{"compound": "TlSn₂Cl₅", "space_group": "I4/mcm", "method": "r2SCAN+rVV10", "calculated minimum vertical band gap in the presence of SOC [eV]": 3.23}